optB88-vdW gives Mg8Ag2In in Imm2 a DOS near E_F (about ±0.4 eV) of 0.333 states/eV per atom.

PBEsol predicts that the (11-20) surface of La2Ni2GeSi in P-6m2 (4.1 Å film) has a DOS near E_F (about ±0.2 eV) of 1.429 states/eV per atom.

PBEsol predicts that the KMnVF6 (11-20) surface in P312 (5.5 Å thick film) has a largest atomic spin magnetic moment of 4.051 Bohr magnetons.

HSE06 predicts that Ba incorporated on the La sublattice (Ba(La)) (next to 2 Si and 4 Te) in La5SiTe4 in I4/m (site fraction 1/20) (remark: doubtful: it includes the strain energy of another functional's geometry) has a substitutional energy of 0.35 eV.

MACE-MPA-0+D3(BJ) (machine-learned potential) gives Ge3SiO8 in P2/m an enthalpy of formation of -2.13 eV per atom.

rev-vdW-DF2 gives Sn2S2SeTe in Pm a DOS near E_F (about ±0.2 eV) of 0.190 states/eV per atom.

PBEsol predicts that the Nb2VMo (110) surface in Fm-3m (4.5 Å thick film) has an E_surf of 2.64 J/m^2.

PBEsol gives the neutral Ba vacancy (V(Ba)) in BaSb2P in C2/m (32-atom host supercell) a DOS near E_F (about ±0.4 eV) of 0.367 states/eV per atom.

GAM predicts that PdNi2Zn3 in P4/mmm has a DOS near E_F (about ±0.2 eV) of 0.334 states/eV per atom.

r2SCAN+SOC predicts that a neutral Cu-on-Pd antisite defect (Cu(Pd)) in PdCu2In in P4/mmm (vs. pure elements, 32 atoms/cell) has a formation energy E_f of 1.04 eV.

r2SCAN+SOC gives the (100) surface of Zr4Ag3 in I4/mmm (5.0 Å film) a DOS near E_F (about ±0.2 eV) of 1.208 states/eV per atom.

TM gives Bi incorporated on the In sublattice (Bi(In)) in wolframite-type InVO4 (site fraction 1/4) (remark: doubtful: it includes the strain energy of another functional's geometry) a substitutional energy of 0.95 eV.

r2SCAN+SOC gives MgZr2In in I4/mmm a calculated E_g of 0.00 eV.

r2SCAN predicts that the Sc4ZrPd5 (110) surface in P4/mmm (9.1 Å thick film) has a DOS near E_F (about ±0.2 eV) of 0.699 states/eV per atom.

BEEF-vdW gives Co incorporated on the Pt sublattice (Co(Pt)) (site 2 of 4) in Zr2Pt9Sn in P4/mmm (site fraction 1/18) (remark: doubtful: it includes the strain energy of another functional's geometry) a substitutional energy of 1.15 eV.

PET-OMat-S+D3(BJ) (machine-learned potential) predicts that a sheet of Ga2Te5 in Cmc21 (1L) has an enthalpy of formation of -0.10 eV per atom.

SOGGA gives a neutral Ca-on-Bi antisite in CaRuBi2O8 in P2/m (24-atom cell, from the pure elements) a formation energy E_f of -2.76 eV.

r2SCAN+D4 gives neutral O in an interstitial position (O(i)) in AlB2-type UB2 (36-atom host supercell) a DOS near E_F (about ±0.4 eV) of 0.925 states/eV per atom.

vdW-DF2 gives Hg incorporated on the Na sublattice (Hg(Na)) in CsKNa2Te2 in C2/m (site fraction 1/8) (remark: doubtful: it includes the strain energy of another functional's geometry) a substitutional energy of 1.81 eV.

PBEsol predicts that Te substituting for As in Rb2NaAs in P63/mmc (1 in 8) has a substitutional energy of -1.23 eV.

PET-MAD-S 1.6 (machine-learned potential) gives ZrW4Mo5 in P4/mmm (remark: without LO-TO splitting) a top zone-centre optical mode of 248 cm-1.

PBEsol gives Pd incorporated on the Ga sublattice (Pd(Ga)) in Mo2GaC MAX phase (site fraction 1/8) a substitutional energy of 0.52 eV.

HSE03 gives the (010) surface of Cd2ZnSeTe2 in Cm (4.4 Å film) a CBM depth below vacuum of 3.21 eV.

PET-OMat-S (machine-learned potential) predicts that Ti6MnP2 in P-62m has a lowest optical phonon frequency at Γ (imaginary shown as negative) of 119.5 cm-1.

AM05 predicts that Cs8In4SeCl19 in I4/mmm has a largest atomic spin magnetic moment of 0.472 Bohr magnetons.

r2SCAN+SOC gives Y5Cd in P4/mmm a DOS near E_F (about ±0.4 eV) of 1.430 states/eV per atom.

LDA predicts that the neutral Ga vacancy (V(Ga)) (next to 1 In and 3 Te) in a sheet of In3Ga3STe5 (60-atom host supercell) has a M_tot per cell of 1 Bohr magnetons and a largest atomic spin magnetic moment of 0.352 Bohr magnetons.

BEEF-vdW predicts that the (11-20) surface of KBS2 in R-3c (7.8 Å film) has a calculated E_g of 2.59 eV.

r2SCAN gives AgTeCl3F3 in Fmm2 a mass density of 3.265 g/cc, an average nearest-neighbour interatomic distance of 2.204 Å, a lattice parameter a of 8.592 Å, a cell parameter along the b axis of 10.07 Å, a cell parameter along the c axis of 9.379 Å and a mean nearest-neighbour distance of Cl of 2.456 Å.

r2SCAN+rVV10 predicts that HfSn2S6 in C2/m has an average volume per atom of 23.0 A^3/atom.

PBEsol+DMFT gives Ni2B in I4/mcm a largest screened d-shell local moment in the paramagnetic phase of 0.078 Bohr magnetons and an instantaneous d-shell moment (maximum over sites) of 1.040 Bohr magnetons.

r2SCAN+rVV10 predicts that Co incorporated on the Pd sublattice (Co(Pd)) in Pd2AgZn in Fm-3m (site fraction 1/16) (remark: doubtful: the run may have ended in a false, metastable or unconverged electronic or spin state) has a DOS near E_F (about ±0.4 eV) of 0.301 states/eV per atom, a spin polarisation of the electronic states near the Fermi level of -24.52 %, a M_tot per cell of 1.214 Bohr magnetons and a largest atomic spin magnetic moment of 1.800 Bohr magnetons.